Computed values

r2SCAN gives interstitial O at the coincidence interface of Al-terminated θ-CuAl2(001) with TiN(001) (1 solute per 0.72 nm², 1:4 surface unit cell match, twist angle 0°, TiN strain 0.3% and 0.3%) (remark: not checked against measurements; an idealized interface, with no sites tried inside the TiN) a free-surface segregation energy from an interstitial site in bulk CuAl2 (negative if bound) (solute on the TiN fracture surface) of 0.77 eV.

r2SCAN predicts that interstitial O at the metastable form of the coincidence interface of Al-terminated θ-CuAl2(001) with Ta-terminated WC-type TaN(0001) (1 solute per 1.08 nm², 3:15 surface unit cell match, twist angle 15°, TaN strain 0.1% and -3.7%) (remark: not checked against measurements; an idealized interface, with no sites tried inside the TaN; the clean interface may be only metastable; the host has moments that may be an artifact; the conductor would break within itself first; the fracture surfaces are metastable) has a free-surface segregation energy from an interstitial site in bulk CuAl2 (negative if bound) (solute on the CuAl2 fracture surface) of -0.82 eV.

r2SCAN+rVV10 gives interstitial F at the coincidence interface of Al-terminated θ-CuAl2(001) with two sheets of graphene (one solute atom per 1.08 nm², matched at 3:20 surface cells, rotated by 15°, graphene strained by 3.5% and -0.4%) (remark: not checked against measurements; an idealized interface, with no sites tried inside the graphene) a free-surface segregation energy from an interstitial site in bulk CuAl2 (negative if bound) (solute on the graphene fracture surface) of 2.27 eV.